DFT results

Ga6PAs2Sb3 (space group Pm), +0.5% uniaxial strain along [010] | PBEsol | lattice constant a 7.154 Å | lattice constant b 4.166 Å | lattice constant c 10.13 Å | density 5.304 g/cm³ | mean distance to the nearest neighbour 2.472 Å | shortest distance from P to its first shell of neighbours 2.349 Å
Ni2CuSn (space group Amm2), +1.12% shear strain between [010] and [001] | PBE | mean distance to the nearest neighbour 2.575 Å | shortest distance from Sn to its first shell of neighbours 2.637 Å | longest distance from Sn to its first shell of neighbours 2.739 Å
MgZnO$_2$ (magnesium zinc oxide) (space group R$\bar{3}$m, #166) | rigid-ion Morse (force field) | energy relative to the C2/m order -0.608 meV/atom
Ta$_2$NbN$_3$ (tantalum niobium nitride) (space group R32, #155), +0.8% biaxial strain in the (10-10) plane | LDA (remark: without LO-TO splitting) | highest zone-center phonon 584 cm-1
SnS$_2$ (tin sulfide), two-dimensional (2D) nanosheet, +1.5% biaxial strain in its plane | PET-OMat-S (machine-learned potential) | energy relative to the unstrained cell 4.583 meV/atom | mean in-plane stress, positive in tension 1.191 N/m
BiAlO$_3$ (bismuth aluminum oxide) (space group P4mm, #99) | rev-vdW-DF2 | density 7.918 g/cm³ | mean distance to the nearest neighbour 1.940 Å | lattice constant a 3.643 Å | lattice constant c 4.486 Å | mean distance from the Al site to its 6 nearest neighbours 2.007 Å [lab value: BiAlO3 (perovskite, R3c): density = 8.201 g/cm³ (from unit-cell volume)]
SnPtS$_4$ (tin platinum sulfide) (space group P$\bar{3}$m1, #164) | PBE+D3(BJ) | formation energy -0.48 eV/atom
Re$_2$W$_2$SSe$_7$ (space group Pm, #6), +3.6% uniaxial strain along [100] | LDA | density of states within about 0.4 eV of the Fermi level 0.383 states/eV per atom
BaSrZr$_2$O$_6$ (barium strontium zirconium oxide) (space group P4/mmm, #123), at 12 GPa | HSE06@PBE | calculated band gap 5.28 eV
Ba2Ag2CSe (space group P-6m2), at 1.5 GPa | PBEsol | lattice constant a 4.329 Å | lattice constant c 8.746 Å | density 6.801 g/cm³ | mean distance to the nearest neighbour 2.703 Å | shortest distance from C to its first shell of neighbours 2.499 Å | longest distance from C to its first shell of neighbours 2.499 Å
SnZnO2 (space group R-3m) | rev-vdW-DF2 | calculated band gap 0.36 eV
MgSnN2 (space group P3m1) | PBE | density 4.911 g/cm³ | mean distance to the nearest neighbour 2.065 Å | lattice constant a 3.453 Å | lattice constant c 5.599 Å | mean distance from the Sn site to its first shell of neighbours 2.010 Å
Pd-Cu-Al-Sn compound PdCu$_4$Al$_4$Sn (space group Cm, #8), +1% biaxial strain in the (001) plane | PBE (remark: doubtful: the k-mesh, or the interpolation on it, may be too coarse) | density of states within about 0.2 eV of the Fermi level 0.239 states/eV per atom
Cs2TiBrI5 (space group I4mm) | LDA | bulk modulus 17 GPa
Pt-Cu-Al compound PtCu$_2$Al (space group Cmmm, #65) | SevenNet-l3i5 (machine-learned potential) (remark: without LO-TO splitting) | highest zone-center phonon 320 cm-1
LaFe$_3$Si$_2$ (lanthanum iron silicide) (space group P6/mmm, #191), no spin | PBE | volume 14.6 Å³/atom
SnSiC$_2$ (space group P6$_3$mc, #186), +3% shear strain between [1-100] and [0001] | revPBE (remark: doubtful) | electron effective mass 0.31 m_e
In$_4$Sb$_3$As (space group P$\bar{4}$3m, #215) | PBE | density 5.374 g/cm³ | mean distance to the nearest neighbour 2.779 Å | lattice constant a 6.526 Å | mean distance from the Sb site to its 4 nearest neighbours 2.859 Å
Mo$_2$WNbS$_5$Se$_3$, two-dimensional (2D) nanosheet, +1% biaxial strain in its plane | GFN1-xTB (tight binding) | density of states within about 0.2 eV of the Fermi level 0.582 states/eV per atom | energy relative to the unstrained cell 1.726 meV/atom | mean in-plane stress, positive in tension 0.924 N/m
SiGe$_3$O$_8$ (space group C2, #5), -0.8% biaxial strain in the (010) plane | PBE | electron effective mass 0.52 m_e
Sr$_2$GeReO$_6$ (space group P$\bar{3}$m1, #164) | PBEsol (remark: not the ground state) | magnetic moment 0.27 μB/atom
Sn3Ge4SeTe6 (space group Cm), -1% biaxial strain in the (001) plane | r²SCAN | lattice constant a 7.773 Å | lattice constant b 4.237 Å | lattice constant c 25.10 Å | density 6.057 g/cm³ | mean distance to the nearest neighbour 2.847 Å | shortest distance from Se to its first shell of neighbours 2.623 Å
InAl4N5 (space group R3m) | PBE | hole mass (harmonic mean over directions) 0.714 m_e
MgPbZr2S6 (space group Pmm2) | PET-OMAD-S (machine-learned potential) | volume 27.2 Å³/atom
Pd$_6$GeSi$_2$ (space group P$\bar{6}$2m, #189) | r²SCAN | density of states within about 0.2 eV of the Fermi level 0.225 states/eV per atom
Ga$_2$TeSe, two-dimensional (2D) nanosheet, +2% uniaxial strain in its plane, at right angles to a shortest lattice vector | LDA | energy relative to the unstrained cell 2.654 meV/atom | uniaxial stress, positive in tension 1.273 N/m
TiMo$_3$N$_2$ (titanium molybdenum nitride) (space group Imm2, #44) | PBEsol | volume 11.7 Å³/atom
InGaN$_2$ (indium gallium nitride) (space group R$\bar{3}$m, #166) | MACE-MPA-0 (machine-learned potential) | bulk modulus 185 GPa
AuPSn2O6 (space group Pmm2) | PBE | formation energy -0.94 eV/atom
WNbS4 (space group P-6m2) | r2SCAN+D3(BJ) | volume 18.7 Å³/atom
InGaAs$_2$ (indium gallium arsenide) (space group P3m1, #156), on the lattice of InGaP2 | PBE | mean distance to the nearest neighbour 2.442 Å | mean distance from the As site to its 4 nearest neighbours 2.486 Å
Mg$_2$CoZn$_2$O$_5$ (magnesium cobalt zinc oxide) (space group R$\bar{3}$m, #166) | r²SCAN | largest spin moment on one atom 2.660 μB